crystal	symmetry	functional	remark	result
KNbS2	P-6m2	WC	-	directionally averaged hole effective mass (harmonic mean) 0.513 m₀
CuAl5O8	F-43m	LDA	doubtful	directionally averaged hole effective mass (harmonic mean) 6.521 m₀
CsLuO2	P6_3/mmc	TASK	-	directionally averaged hole effective mass (harmonic mean) 1.351 m₀
Cd3ZnSe3Te	Pm	LDA	-	directionally averaged hole effective mass (harmonic mean) 0.124 m₀
RbLi2OCl	P4/mmm	LDA (VWN)	-	directionally averaged hole effective mass (harmonic mean) 1.758 m₀
Li2LaBiSe4	P2/m	r²SCAN	-	directionally averaged hole effective mass (harmonic mean) 0.363 m₀
K2MgZnSTe2	Cm	TM	doubtful	directionally averaged hole effective mass (harmonic mean) 0.555 m₀
Ba2AlSbO6	Fm-3m	r²SCAN	doubtful	directionally averaged hole effective mass (harmonic mean) 0.995 m₀
MgCu2SnTe4	I-42m	r2SCAN+rVV10	-	directionally averaged hole effective mass (harmonic mean) 0.168 m₀
Nb2Co2GaBi	I-42d	PBEsol	-	directionally averaged hole effective mass (harmonic mean) 0.684 m₀; VRH shear modulus G 81.12 GPa; Young's modulus (Voigt–Reuss–Hill average) 209.4 GPa; elastic constant C11 297.8 GPa; elastic constant C12 103.7 GPa; elastic constant C13 101.1 GPa
Cs2K2Cd4As3P	Cm	r2SCAN+D3(BJ)-ATM	-	directionally averaged hole effective mass (harmonic mean) 0.078 m₀; E_mix (ref. CsKCd2P2 and CsKCd2As2, both P-3m1) 2.092 meV/atom
Au4Se4IBr3	P1	r²SCAN	doubtful	directionally averaged hole effective mass (harmonic mean) 1.351 m₀
RaTiO3	Pm-3m	OFR2	-	directionally averaged hole effective mass (harmonic mean) 0.567 m₀
CuSc4AlTe8	P-42m	r2SCAN+rVV10+SOC	-	directionally averaged hole effective mass (harmonic mean) 1.021 m₀
KNaTeBrCl5	P1	r²SCAN	doubtful	directionally averaged hole effective mass (harmonic mean) 3.375 m₀
PdO2	P-3m1	rev-vdW-DF2	-	directionally averaged hole effective mass (harmonic mean) 3.259 m₀; VRH shear modulus G 46.37 GPa; Young's modulus (Voigt–Reuss–Hill average) 115.0 GPa; elastic constant C11 308.1 GPa; elastic constant C12 82.94 GPa
HgCPN	P2_1/m	LDA	-	directionally averaged hole effective mass (harmonic mean) 0.811 m₀
KBeAs	P-6m2	LDA	-	directionally averaged hole effective mass (harmonic mean) 0.377 m₀
Ca3SnTe4	Pm-3m	SG4	-	directionally averaged hole effective mass (harmonic mean) 0.046 m₀; VRH shear modulus G 23.71 GPa; Young's modulus (Voigt–Reuss–Hill average) 59.81 GPa; highest zone-center phonon frequency of the computed cell 172.8 cm-1; Poisson's ratio (Voigt–Reuss–Hill average) 0.262; isotropic aggregate V_P 3.842 km s⁻¹
Be2Zn3S3Te2	R3m	SG4	-	directionally averaged hole effective mass (harmonic mean) 0.311 m₀
MgHgSeTe	R3m	r²SCAN	-	directionally averaged hole effective mass (harmonic mean) 0.174 m₀
Rb2AcYSe4	P2/m	r²SCAN	-	directionally averaged hole effective mass (harmonic mean) 0.575 m₀
RbGaGeBr2Cl4	C2	SCAN+rVV10	-	directionally averaged hole effective mass (harmonic mean) 3.045 m₀
LiMgAgTe2	I-4m2	PBEsol	-	directionally averaged hole effective mass (harmonic mean) 0.460 m₀